DFT results

Formula, Symmetry, System, Theory, Remark, Result
HgAu5, P3m1, -, LDA, -, calculated Eg 0.00 eV
rock-salt SrS, Fm-3m, at 4.5 GPa, GGA-PBE, -, CBM effective mass 0.40 m0
EuAgO2, R-3m, -, SevenNet-l3i5 (machine-learned potential), -, incompressibility 91 GPa
PdSr2O3, Immm, +2.4% biaxial strain in the (001) plane, GGA-PBE, without LO-TO splitting, highest phonon wavenumber at q = 0 (without LO–TO splitting) 533 cm^-1